DFT results

| Formula | Symmetry | Functional | Remark | ΔEf [eV/atom] |
|---|---|---|---|---|
| Ba4Au3 | C2/m | MS-PBEl | doubtful: it includes the strain energy of another functional's geometry | -0.61 |
| MoCrAsP3 | Cm | rMS-RPBEl | doubtful: it includes the strain energy of another functional's geometry | -0.31 |